1. RuCuO3 in Im-3, no. 204: DFT-r2SCAN Curie temperature 314 K, mean field temperature 491 K, Curie Weiss temperature 165 K, magnon bandwidth 418 meV